KWCl6 (C2/c); r²SCAN+U+rVV10; largest on-site spin moment (sphere-integrated) 0.63 Bohr magnetons; avg. spin splitting (VBM − 1 eV to VBM) 0.020 eV; average spin splitting within 1 eV above the conduction band minimum 0.046 eV; energy of the lowest competing magnetic order relative to the lowest altermagnetic order 0.2 meV per magnetic atom
MgSnAsP (I212121); r²SCAN+rVV10; elastic modulus c11 79.2 GPa; elastic modulus c12 46.8 GPa; elastic modulus c13 48.7 GPa; elastic modulus c22 85.6 GPa; elastic modulus c23 49.0 GPa; elastic modulus c33 80.0 GPa
triclinic C₁₇H₁₅NO₄ (P1, No. 1); r²SCAN + SOC; spin-orbit-induced spin splitting in the valence band 0.00 meV; magnitude of the conduction-band spin splitting 0.00 meV
Rb3Zn2VF9 (P-3m1); r²SCAN+U; shortest Zn–F distance 2.04 Å; shortest V–F distance 2.10 Å; shortest Rb–F distance 2.92 Å
rhombohedral Sr₂NBr (R3̄m, No. 166); r²SCAN; K_0 50 GPa
Cs2SbI5 (I4mm); r²SCAN+rVV10; ab-plane hole mass 1.1 m_0
orthorhombic Sr₇Bi₃N₂ (Cmmm, No. 65); r²SCAN+rVV10; ρλ along the worst axis 80.4 ×10⁻¹⁶ Ω m²
L21 PrAu₂In; r²SCAN; mean atoms-in-molecules (AIM) basin volume for Pr 19.0 Å3; mean atoms-in-molecules (AIM) basin volume for Au 25.4 Å3; mean atoms-in-molecules (AIM) basin volume for In 20.7 Å3
Li4CoIrO6 (C2); HSE06; theoretical bandgap energy 1.6 eV
triclinic Rh(O₂)F₄ (P1̄, No. 2); r²SCAN+rVV10; effective electron mass at 2° to the [101̄] direction 1.8 m_0; conduction-band effective mass at 26° from the a axis 26 m_0; effective electron mass at 16° to the b* axis 41 m_0
pašavaite (Pd₃Pb₂Te₂); r²SCAN; reflectivity for light of wavelength 450 nm 51 %; reflectivity for light of wavelength 550 nm 47 %; reflectivity for light of wavelength 633 nm 48 %; reflectivity for light of wavelength 650 nm 48 %
Sr2NiZn6 (P-3m1); r²SCAN; mean atoms-in-molecules (AIM) basin volume for Sr 18.7 Å3; mean atoms-in-molecules (AIM) basin volume for Ni 18.7 Å3; mean atoms-in-molecules (AIM) basin volume for Zn 20.1 Å3
monoclinic SnVF₄ (C2/c, No. 15); r²SCAN+U; average spin moment per V atom including induced moments 3 Bohr magnetons
tetragonal LaIr₂Si (I4₁/amd, No. 141); r²SCAN; reflectivity for light of wavelength 450 nm 50 %; reflectivity for light of wavelength 550 nm 53 %; reflectivity for light of wavelength 633 nm 53 %; reflectivity for light of wavelength 650 nm 53 %
monoclinic RuIrSb₆ (C2/m, No. 12); r²SCAN+rVV10; mean atoms-in-molecules (AIM) basin volume for Ru 19.7 Å3; mean atoms-in-molecules (AIM) basin volume for Ir 22.8 Å3; mean atoms-in-molecules (AIM) basin volume for Sb 26.1 Å3
tetragonal ZnIn₂Te₄ (P4̄2m, No. 111); r²SCAN+rVV10; theoretical bandgap energy 1.2 eV; vs observed: ZnIn2Te4 (I-4): band gap 1.4 eV (indirect, photoconductivity)
orthorhombic VMoRhIr (Pmmm, No. 47); r²SCAN; imaginary dielectric function ε_2 (interband only) at 3 eV 28; imaginary dielectric function ε_2 (interband only) at 5 eV 10
PaOCl (R-3m); r²SCAN+rVV10; convex hull distance ΔE_hull 34 meV per atom; cohesive energy 6.56 eV atom⁻¹; ρ 7.57 g/cm^3; DFT+SOC formation energy -2.877 eV atom⁻¹
hexagonal SrCoOSe (P6₃mc, No. 186); r²SCAN; average spin moment per Co atom including induced moments 3 Bohr magnetons
Sr4NpN5 (I4); r²SCAN; CBM effective mass 24.00 m_0
pyrite-type MnTe₂ (Pa3̄, No. 205); r²SCAN+rVV10; ratio of bulk to shear moduli (K/G) 1.52; longitudinal acoustic velocity 3.62 km/s; shear sound velocity 2.15 km/s; Debye velocity 2.38 km/s; θ_D 235 K; κ_ph,min 0.49 W/(m K)
monoclinic TlCd₃Cl₇ (C2/m, No. 12); r²SCAN+rVV10 shifted to the HSE06 gap; energy at which direct absorption first reaches 1 per micrometre 4.33 eV; theoretical offset of the absorption onset above the band gap 0.51 eV; energy at which direct absorption first reaches 10 per micrometre 4.91 eV; direct-transition absorption coefficient α(589 nm) 0.00 per μm; maximum theoretical PV efficiency for a 0.5-micrometer-thick absorber (direct absorption only) 0.0 %
tetragonal NiPt₁₂In₃ (P4/mmm, No. 123); r²SCAN; mean Bader effective charge Q_B of Ni 0.62 e; mean Bader effective charge Q_B of Pt -0.34 e; mean Bader effective charge Q_B of In 1.15 e
SrIn2Se4 (Fddd); r²SCAN+rVV10 shifted to the HSE06 gap; theoretical offset of the absorption onset above the band gap 0.05 eV; energy at which direct absorption first reaches 10 per micrometre 3.22 eV; direct-transition absorption coefficient α(589 nm) 0.00 per μm; maximum theoretical PV efficiency for a 0.5-micrometer-thick absorber (direct absorption only) 10.5 %
tetragonal Mg₂ZnSn (P4/mmm, No. 123); r²SCAN; Re(ε) at 633 nm -16; imaginary dielectric function ε_2(633 nm) 30
hexagonal LaCuGa (P6₃/mmc, No. 194); r²SCAN; gallium 4s occupation number per atom 1.3; occupied Ga 4s band centre relative to E_F -6.15 eV; gallium 4p occupation number per atom 2.4; occupied Ga 4p band centre relative to E_F -1.66 eV
tetragonal Sr₅Cu₃ (I4/mcm, No. 140); r²SCAN; theoretical bandgap energy 0.0 eV
triclinic C₁₁H₉Cl₂N₃O (P1̄, No. 2); r²SCAN+rVV10 shifted to the HSE06 gap; energy at which direct absorption first reaches 1 per micrometre 4.51 eV; theoretical offset of the absorption onset above the band gap 0.10 eV; energy at which direct absorption first reaches 10 per micrometre 4.71 eV; direct-transition absorption coefficient α(589 nm) 0.00 per μm; maximum theoretical PV efficiency for a 0.5-micrometer-thick absorber (direct absorption only) 0.0 %
orthorhombic SrCa(CO₃)₂ (Pmc2₁, No. 26); r²SCAN + SOC; spin-orbit-induced spin splitting in the valence band 4 meV; magnitude of the conduction-band spin splitting 0.00 meV
monoclinic MnTiSe₃ (P2₁/m, No. 11); HSE06; theoretical smallest direct gap 0.94 eV
monoclinic CrRh₂Pt₈ (C2/m, No. 12); r²SCAN; ρλ along the worst axis 9.11 ×10⁻¹⁶ Ω m²; charge-current spin polarization P_j -37 %
orthorhombic BaMgPtZn₂ (Imm2, No. 44); r²SCAN; mean Bader effective charge Q_B of Ba 1.22 e; mean Bader effective charge Q_B of Mg 1.42 e; mean Bader effective charge Q_B of Pt -1.76 e; mean Bader effective charge Q_B of Zn -0.44 e